First-principles data

Compound; Case; Method; Remark; a_iso(⁹¹Zr) [MHz]
baddeleyite (zirconium dioxide); yttrium–hydrogen defect pair (Y_Zr–Hᵢ), charge +1, spin 1/2, about C1 symmetry, nucleus: Zr with 7 O at 2.06 to 2.31 Å, 2.13 Å from the atom with the most spin; DD-PBE0 on HSE06 geometries; "a lower, rearranged state exists; the isotropic part is numerically unsure by about 3 MHz; the isotropic part lacks core polarization"; 7.36